Simulation summary

Within r²SCAN+rVV10 on rescaled PBEsol geometries, aluminum as a solute on the (111) face of Co (Fm-3m, cubic) (unreconstructed, with the B step (close-packed, with a triangular microfacet), on the vicinal (332) surface with terraces 11.3 Å wide, one Al per 7.3 Å of step, with Al in place of a top-layer Co atom in the terrace's middle) is found to have an Al site moment, m(Al) of 0.1 Bohr magnetons.

Within r²SCAN, Al on Ti's site at the top of the slip by 1/3[-12-10] on (10-10) in Ti (P63/mmc) (remark: this method probably overstates the magnetism) is found to have a m_Al at the fault-plane nearest site of 0.02 Bohr magnetons and a μ(Al) far from the fault of 0.00 Bohr magnetons.